Calculated properties

We ran HSE06@PBE on orthorhombic Al₂AsSb (space group C222) ([100] axis strained uniaxially by -4.5%) and found that its theoretical direct band gap is 1.655 eV.

When orthorhombic Mn₂FeCoNi₁₂ (space group Pmmm) is calculated with DFT (PBEsol), the V/N is 10.7 A^3/atom.

When Zr2Ti3N5 (space group R-3m) (at 3 GPa) is calculated with BLYP, the DOS near EF (about ±0.2 eV) is 0.395 states/eV per atom.

We ran HSE06 hybrid DFT on trigonal Lu₂YSc₃O₉ (space group P3m1) ((0001) in-plane biaxial strain of -1.5%) and found that its theoretical bandgap is 5.21 eV.

When tetragonal Cu₃Fe₂Ni₅ (space group P4/mmm) is calculated with DFT (PBE), the E_f is 0.04 eV/atom.

When monoclinic Nb₄AlN₅ (space group C2/m) is calculated with r2SCAN meta-GGA (remark: doubtful: it includes the strain energy of another functional's geometry), the E_f is -1.16 eV/atom.

When LaIr3Si2 (space group P6/mmm) is calculated with DFT (PBEsol), the lowest optical phonon frequency at Γ (imaginary shown as negative) is 69.15 cm^-1.

When monoclinic MnFe₄Pt₅ (space group P2/m) is calculated with MACE-MPA-0 (machine-learned potential) (remark: not the ground state), the E_f is -0.25 eV/atom.